Computed values

- monoclinic zirconia, F_O-H_i complex, charge +1, spin 1/2, on the O site with 3 Zr at a mean 2.09 Å, about C1 symmetry, nucleus: Zr with 7 O at 2.05 to 2.25 Å, 3.34 Å from the atom with the most spin: PBEsol on HSE06 geometries (remark: this charge is never the stable one) ∫(ρ↑ − ρ↓) dV over the atom's Voronoi cell 0.037 electrons
- corundum (alumina), As_Al center, charge +1, spin 1/2, about C3 symmetry, nucleus: Al with 6 O at 1.85 to 1.97 Å, 3.54 Å from the atom with the most spin, mean of 3 alike: PBEsol on HSE06 geometries (remark: this charge is never the stable one) ∫(ρ↑ − ρ↓) dV over the atom's Voronoi cell 0.002 electrons
- diamond cubic silicon, Ge_Si-Zn_Si complex, charge +1, spin 3/2, about C3v symmetry, nucleus: Ge with 3 Si at 2.39 Å and 1 Zn at 2.49 Å, part of the defect, 2.49 Å from the atom with the most spin: DD-PBE0 on HSE06 geometries (remark: the ground state is unsure; probably depends on the cell's size; sensitive to the k-mesh) ∫(ρ↑ − ρ↓) dV over the atom's Voronoi cell 0.219 electrons
- ZrSiO4 in I41/amd, vacancy of O, charge -1, spin 1/2, about Cs symmetry, nucleus: O with 1 Si at 1.61 Å and 2 Zr at 2.21 to 2.26 Å, 2.26 Å from the atom with the most spin: r2SCAN on HSE06 geometries ∫(ρ↑ − ρ↓) dV over the atom's Voronoi cell 0.019 electrons
- InGaZnO4 (IGZO) in P2/m, F_O-F_i complex, Ga and Zn ordered in rows, charge +1, spin 1/2, on the O site with 2 Ga and 2 Zn at a mean 1.99 Å, about C1 symmetry, nucleus: F with 1 Ga at 1.83 Å, part of the defect, 4.05 Å from the atom with the most spin: r2SCAN on HSE06 geometries ∫(ρ↑ − ρ↓) dV over the atom's Voronoi cell 0.001 electrons
- HfZrO4 in Pc, Ti on Hf's site, polar orthorhombic phase, Hf and Zr in alternate (001) planes, charge -2, spin 1, about C1 symmetry, nucleus: Ti with 7 O at 2.15 to 2.41 Å, part of the defect and with the most spin: HSE06 ∫(ρ↑ − ρ↓) dV over the atom's Voronoi cell 1.636 electrons, net s-electron spin within the atom's projector augmented-wave sphere 0.008 electrons, local p-channel spin population (PAW-sphere projection) 0.010 electrons, atomic d spin population ρd (PAW sphere) 1.538 electrons
- β-silicon nitride, Mn_Si center, charge 0, spin 3/2, about Cs symmetry, nucleus: Si with 4 N at 1.73 to 1.75 Å, 3.1 Å from the atom with the most spin, mean of 2 alike: PBEsol on HSE06 geometries ∫(ρ↑ − ρ↓) dV over the atom's Voronoi cell 0.011 electrons
- monoclinic gallium oxide, C_O-N_O complex, charge 0, spin 1/2, on the O site with 3 Ga at a mean 1.87 Å and the O site with 3 Ga at a mean 1.87 Å, about Cs symmetry, nucleus: N with 1 C at 1.43 Å and 3 Ga at 1.97 to 2.06 Å, part of the defect, 1.43 Å from the atom with the most spin: r2SCAN on HSE06 geometries (remark: this charge is never the stable one) ∫(ρ↑ − ρ↓) dV over the atom's Voronoi cell 0.137 electrons
- zinc-blende Si0.5Ge0.5, P_Ge-V_Si complex, an ordered alloy, charge -1, spin 1, about C3v symmetry, nucleus: Ge with 3 Si at 2.41 to 2.43 Å, with the most spin, mean of 3 alike: r2SCAN on HSE06 geometries (remark: the ground state is unsure) ∫(ρ↑ − ρ↓) dV over the atom's Voronoi cell 0.290 electrons
- low quartz (silica), Ga_Si-N_O complex, charge +1, spin 1/2, about C1 symmetry, nucleus: Si with 4 O at 1.58 to 1.73 Å, 2.83 Å from the atom with the most spin: r2SCAN on HSE06 geometries ∫(ρ↑ − ρ↓) dV over the atom's Voronoi cell 0.004 electrons
- hafnon (hafnium silicate), H_i center, charge 0, spin 1/2, about C2 symmetry, nucleus: Hf with 8 O at 2.11 to 2.26 Å, 3.23 Å from the atom with the most spin, mean of 2 alike: HSE06 (remark: this charge is never the stable one) ∫(ρ↑ − ρ↓) dV over the atom's Voronoi cell 0.002 electrons, atomic d spin population ρd (PAW sphere) 0.002 electrons
- rutile titanium dioxide, W_Ti center, charge +1, spin 1/2, about D2h symmetry, nucleus: Ti with 6 O at 1.93 to 1.99 Å, 2.98 Å from the atom with the most spin, mean of 2 alike: HSE06 ∫(ρ↑ − ρ↓) dV over the atom's Voronoi cell 0.034 electrons, net s-electron spin within the atom's projector augmented-wave sphere 0.003 electrons, local p-channel spin population (PAW-sphere projection) 0.001 electrons, atomic d spin population ρd (PAW sphere) 0.031 electrons
- 4H-silicon carbide in P6_3mc, Cl_C center, 4H polytype, charge +2, spin 1/2, on the hexagonal site of C, about Cs symmetry, nucleus: Si with 4 C at 1.89 to 1.91 Å and 1 Si at 2.63 Å, 2.63 Å from the atom with the most spin: HSE06 ∫(ρ↑ − ρ↓) dV over the atom's Voronoi cell 0.052 electrons, local p-channel spin population (PAW-sphere projection) 0.001 electrons, atomic d spin population ρd (PAW sphere) 0.015 electrons
- zinc-blende indium phosphide in F-43m, V_P center, charge +2, spin 1/2, about C3v symmetry, nucleus: P with 4 In at 2.51 to 2.59 Å, 5.05 Å from the atom with the most spin, mean of 3 alike: PBEsol on HSE06 geometries (remark: this charge is never the stable one) ∫(ρ↑ − ρ↓) dV over the atom's Voronoi cell 0.017 electrons
- sinoite (disilicon dinitride oxide), P_Si-H_i complex, charge -1, spin 1/2, about C1 symmetry, nucleus: Si with 1 O at 1.64 Å and 3 N at 1.70 to 1.72 Å, 2.73 Å from the atom with the most spin: DD-PBE0 on HSE06 geometries (remark: this charge is never the stable one) ∫(ρ↑ − ρ↓) dV over the atom's Voronoi cell 0.008 electrons
- cubic diamond (carbon), O_C center, charge -1, spin 1/2, about Cs symmetry, nucleus: C with 4 C at 1.54 to 1.55 Å, 2.51 Å from the atom with the most spin, mean of 2 alike: r2SCAN on HSE06 geometries ∫(ρ↑ − ρ↓) dV over the atom's Voronoi cell 0.010 electrons
- monoclinic hafnium oxide, La_Hf-V_O complex, charge +2, spin 1/2, on the O site with 3 Hf at a mean 2.08 Å, about C1 symmetry, nucleus: Hf with 6 O at 1.98 to 2.13 Å, 2.13 Å from the atom with the most spin: r2SCAN on HSE06 geometries ∫(ρ↑ − ρ↓) dV over the atom's Voronoi cell -0.021 electrons